Computed values

Compound  Space group  System  Theory  Remark  Result
Os2GdSi2  I4/mmm, #139  Co_Os defect, 1 in every 10 substituted  DFT (r2SCAN)  -  substitution energy 0.0 eV
Zr6CuTe2  P-62m  (10-10) surface, 6.6 Å film  DFT-PBEsol  -  work function Φ 3.6 eV
GaInCuTe4  P222, #16  -  mBEEF  doubtful: it includes the strain energy of another functional's geometry  CuGa2Te4–CuIn2Te4 mixing energy (P-42m endmembers as reference) 4.352 meV atom⁻¹
TiZr2HfO8  C2/m, #12  N_O defect (next to 1 Hf and 2 Zr), 1 in every 24 substituted  DFT-PBEsol  doubtful: the cell isn't fully relaxed  substitution energy 5.6 eV
PdScSi  Pnma, #62  Sn_Si defect, 1 in every 8 substituted  r2SCAN+SOC  -  D(E) averaged from about 0.4 eV below to about 0.4 eV above EF 0.471 states/eV per atom
CaIn2S4  I422  -  PET-MAD-S 1.6+D3(BJ) (machine-learned potential)  -  elastic tensor component C44 13.00 GPa; maximum phonon frequency at Γ (simulation cell) 362.1 cm-1; Poisson's ratio (Voigt–Reuss–Hill average) 0.317; longitudinal sound velocity vl (polycrystalline) 3.935 km/s; transverse sound velocity vt of the polycrystalline aggregate 2.038 km/s; θD from elastic constants 235.4 K
Ni2GeO4  I41/amd, #141  -  DFT (r2SCAN)  -  lattice parameter a 5.817 Å; c 8.226 Å
SrLa5In6  Immm  neutral La-on-In antisite (next to 6 In, 6 La and 2 Sr), 24-atom cell, from the pure elements  DFT (r2SCAN)  -  ΔEf 1.4 eV